DFT results

r2SCAN meta-GGA predicts that Al_Si at the coincidence interface of B20 CoSi(001) with O-terminated α-quartz SiO<sub>2</sub>(0001) (substituting for Si 1.1 Å from the interface plane, one solute atom per 1.54 nm², matched at 8:7 surface cells, rotated by 0°, SiO2 strained by 2.9% and 1.8%) (remark: not checked against measurements; an idealized interface, with no sites tried inside the SiO2; the partner has distorted; the host has moments that may be an artifact; the interface was relaxed in a higher electronic state) has a segregation energy E<sub>seg</sub> (zero: solute substituting in bulk CoSi, negative: bound) of -0.54 eV.

GGA-PBEsol gives the Ruddlesden-Popper phase Ba<sub>2</sub>HfO<sub>4</sub> ((001) film at 0% biaxial strain, space group I4/mmm, the ideal Ruddlesden-Popper cell's axes a ≤ b) (remark: the same calculation in PBEsol on the r2SCAN+rVV10 structure missed its lab check) an optical relative permittivity parallel to a of 4.40, an optical dielectric constant along the b axis of 4.40 and a high-frequency dielectric constant along c of 4.54.

DFT-LDA predicts that antipolar o-HfO<sub>2</sub> (Pbca) with 6.25% La cation substitution compensated by 1.56% vacancies on the O sublattice (stress-free, one quasi-random Hf30La2O63 cell) (remark: not checked against measurements) has an energy above the polar orthorhombic phase (Pca2_1) of -10.6 meV per formula unit.

optB88-vdW//r2SCAN+rVV10 gives the reaction O-H* + HfCl4 → O-HfCl3* + HCl at a full inhibitor layer of bis(dimethylamino)dimethylsilane (bound by SiMe2(NMe2)2 + 2 H* → SiC4H13N* + C2H7N; 2.0 per nm²), less one molecule per cell, on amorphous WO3 with 4.1 OH per nm² (a model of tungsten's native oxide) (1.46 nm² cell) (remark: not checked against measurements; an unconfirmed saddle; one patch of a glass that a learned potential made) a transition-state energy referenced to the reactants at infinite separation of -1.40 eV, a reaction barrier from the adsorbed state of 0.62 eV and a shift of the transition-state energy by the inhibitor, inhibited less uninhibited surface, each at its best site of -0.61 eV.

r2SCAN on HSE06 geometries gives Fe at the Ga position adjacent to a H interstitial (Fe<sub>Ga</sub>–H<sub>i</sub>) in GaN (charge 0, spin 2, about Cs symmetry) a total iron spin population of 3.47 electrons, a total gallium spin population of 0.08 electrons, a total hydrogen spin population of 0.01 electrons and a total nitrogen spin population of 0.44 electrons.

scalar-relativistic PBE0 predicts that an isolated pair of neutral B and Tl atoms (lowest electronic state found, relative to the separate atoms) (remark: not checked against measurements) has a pair potential V(r) at r = 0.5 Å of 674.7 eV, a pair potential V(r) at r = 0.6 Å of 389.2 eV and a pair potential V(r) at r = 0.7 Å of 228.3 eV.

rev-vdW-DF2 gives a pair of identically oriented InSe monolayers stacked as AbbA BccB (at +2% biaxial strain, sites lettered from the bottom, anions in capitals) (remark: not checked against measurements; sensitive to the choice of valence shells) a vertical separation between the closest atomic planes of neighboring layers of 2.971 angstrom.

harmonic transition-state theory on rev-vdW-DF2 predicts that the reaction CH3N(CH2)CH2CH2N(CH3)CH3* → CH3N(CH2)CH2CHN(CH3)CH3* + H* on Co/Si-terminated CoSi(100) (remark: this method missed its lab check on barriers) has a log10 of the forward rate coefficient in s⁻¹ at 200 °C of 5.2, a log10 of the forward rate coefficient in s⁻¹ at 300 °C of 7.0, a log10 of the forward rate coefficient in s⁻¹ at 400 °C of 8.2 and a base-10 logarithm of the per-site reverse rate constant in s⁻¹ at 300 °C and unit coverages of 7.0.

rev-vdW-DF2 predicts that Hf(NEtMe)4 adsorbed on bare Ir(111) (coverage 0.63 per nm², intact) has a shortest Hf-Ir bond length between adsorbate and surface of 2.88 angstrom.

harmonic transition-state theory on RPBE//rev-vdW-DF2 predicts that Ti(NH)Br<sub>2</sub>* + H* → Ti(NH)Br* + HBr* on TiN(100) (N/Ti termination) (remark: freeing the products takes more than this barrier; only an estimate, as no saddle converged; a reactant or product has no intact minimum) has a lg(k<sub>f</sub>/s⁻¹) at 200 °C, site-normalised, unit coverages of -10.8, a lg(k<sub>f</sub>/s⁻¹) at 300 °C, site-normalised, unit coverages of -6.6 and a lg(k<sub>f</sub>/s⁻¹) at 400 °C, site-normalised, unit coverages of -3.6.

r2SCAN-D4//ωB97X-D3(BJ) gives the removal of one oxygen atom from an isolated CO(OH)<sub>2</sub> molecule to leave C(OH)<sub>2</sub> (parent molecule: carbonic acid) (remark: not checked against measurements) an energy required to break the bond at T = 0 K of 6.90 eV.

HSE06 hybrid DFT predicts that missing oxygen atom in amorphous In-Ga-Zn oxide with In, Ga and Zn in the atomic ratio 1:2:1 (171-atom sample no. 5) (remark: a learned potential made the glass; not checked against measurements; corrected for the glass's own relaxation) has a long-range migration enthalpy E<sub>m</sub> from the ground-state site, q = +2 of 1.61 eV.

r2SCAN+rVV10 predicts that Rh4 cluster on Ru(0001) (lowest form found, unreacted with the surface) (remark: this method missed its lab check; a larger cell may hold a lower, longer shape; the program warned about an electronic state) has an E<sub>b</sub> = [n E<sub>adatom</sub>/slab − E<sub>cluster</sub>/slab − (n − 1) E<sub>slab</sub>]/n of 0.34 eV, a ΔE for detaching one adatom to infinite separation on the surface of 0.49 eV, a ΔE per atom relative to bulk metal of 0.54 eV, a cohesive energy per atom of the adsorbed cluster, including its bonding to the surface, vs. free atoms (positive = bound) of 5.25 eV and a fragmentation energy into adsorbed clusters of 2 and 2 atoms of 0.78 eV.

r2SCAN+rVV10 predicts that ZrO<sub>2</sub>:Ge (Pca2₁, Ge on 6.25% of cation sites) ((001) film at -2% biaxial strain, one quasi-random Zr30Ge2O64 cell) has an effective number of nearest neighbors of Ge of 5.7, a mean Ge bond length of 1.919 angstrom, an effective number of nearest neighbors of Zr of 6.6, a mean Zr bond length of 2.126 angstrom, an effective number of nearest neighbors of O of 3.3 and a mean O bond length of 2.106 angstrom.

r2SCAN ΔSCF gives an O atom (neighbours Zn at 1.88 Å (which has 3 O), In at 2.12 Å (5 O), In at 2.19 Å (5 O); 2.44 Å from the defect) at an O vacancy (charge +2; the missing O was bonded to 1 In and 3 Zn; nearest metals In at 2.1 Å, Zn at 2.3 Å, Zn at 2.5 Å, Zn at 2.8 Å and Ga at 3.4 Å) in amorphous In-Ga-Zn-O (In:Ga:Zn = 1:1:2) (remark: not checked against measurements; a learned potential made the glass; without the cell's charged background, about 0.2 eV higher per unit of positive charge) an O 1s XPS binding energy shift vs. the mean over O atoms in the defect-free film of -0.20 eV.

optB88-vdW//rev-vdW-DF2 gives the splitting of surface-bound SiOC(CH<sub>3</sub>)(CHC(CH<sub>3</sub>)(O)) into surface-bound acac and one Si adatom on the (111) face of Ni (acac: acetylacetonate) (remark: the same calculation in rev-vdW-DF2 missed its lab check) an activation energy from the adsorbed reactant of 0.65 eV.

HSE06 (relaxed in HSE06) gives one F atom replacing one O atom in a-InGaZnO<sub>4</sub> at a reduced density of 5.24 g/cm³ (at an O site originally bonded to Ga at 1.82 Å, Ga at 1.89 Å, Zn at 2.03 Å) (remark: a learned potential made the glass; not checked against measurements; one site in one model; includes a lasting rearrangement of the glass) a (-/+) level's depth below the conduction band minimum of -0.42 eV.

r2SCAN+rVV10 gives a free-standing (010) slab of polar orthorhombic (Pca21) HfO<sub>2</sub> with 4 cation layers (polar axis c, bare) (remark: not checked against measurements; it may have no barrier to the lower form; only metastable) a mean cation Bader charge Q<sub>B</sub> in cation layer 1 from the surface, averaged over the upper and lower faces of 2.57 e and a mean cation Bader charge Q<sub>B</sub> in cation layer 2 from the surface, averaged over the upper and lower faces of 2.65 e.

r2SCAN+rVV10 predicts that Sc-doped polar orthorhombic HfO<sub>2</sub> (Pca2₁) with Sc on 6.25% of cation sites and charge-compensating vacancies on 1.56% of O sites ((001) film at -1% biaxial strain, one quasi-random Hf30Sc2O63 cell) (remark: not checked against measurements) has a calculated band-gap energy (counting any defect levels) of 3.88 eV.

transition-state theory on optB88-vdW//r2SCAN+rVV10 predicts that the reaction ZrCl4 → ZrCl3* + Cl* on clean W(110) surface (1.13 nm² cell, gas at 10 Pa) (remark: r2SCAN+rVV10 missed its lab check on sticking probabilities; no saddle was found; the adsorbed molecule has a nearly broken bond; the product can fall back, so it assumes a further step that takes 1 s) has a base-10 logarithm of the per-site net rate in s⁻¹ at 150 °C, assuming no competing reactions of -0.8, a base-10 logarithm of the per-site net rate in s⁻¹ at 250 °C, assuming no competing reactions of -0.7, a base-10 logarithm of the per-site net rate in s⁻¹ at 350 °C, assuming no competing reactions of -0.6 and a base-10 logarithm of the per-site net rate in s⁻¹ at 450 °C, assuming no competing reactions of -0.5.

BEEF-vdW on rev-vdW-DF2 geometries predicts that an ordered monolayer of the silanetriol C2H8O3Si (O-H* + R-Si(OH)3 → O-Si(OH)2R* + H2O, R = ethyl) on α-cristobalite SiO<sub>2</sub>(101) surface with 4.9 single silanol groups per nm² (4.9 molecules per nm², 2 per cell) (remark: this kind of calculation missed its lab check; such changes were mostly too negative; the silanes aren't cross-linked) has a work function shift ΔΦ on coating (vacuum-level step, excluding band bending) of -0.19 eV.

optB88-vdW//rev-vdW-DF2 gives the reaction Ta((CH3)3CN)(N(CH3)2)3(NH3)* → Ta((CH3)3CN)(N(CH3)2)3(NH2)* + H* on N-terminated ε-TaN(10-11) (remark: the same calculation in rev-vdW-DF2 missed its lab check; further bonds break past the saddle) an activation energy from the adsorbed reactant of 0.40 eV.

r2SCAN meta-GGA predicts that Ce-substituted Hf<sub>0.5</sub>Zr<sub>0.5</sub>O<sub>2</sub> (monoclinic, P21/c) with a Ce cation fraction of 6.25% (clamped to the polar phase's (111) plane at +3% biaxial strain, in its own lowest orientation, one quasi-random Hf15Zr15Ce2O64 cell) (remark: not checked against measurements) has an energy difference from the polar Pca2_1 film, E − E<sub>film</sub>(Pca2_1) of -44.1 meV per formula unit.

PW6B95-D3(BJ)//ωB97X-D3(BJ) predicts that the gas-phase reaction CoCp(CO) + SiH3NHSiH3 → CoH(N(SiH3)2)Cp(CO) (second reactant: a molecular model of an imide bridge; surface modeled: silicon nitride) (remark: not checked against measurements) has an activation enthalpy at 298 K relative to the separated reactants on the triplet surface of 123.5 kJ/mol.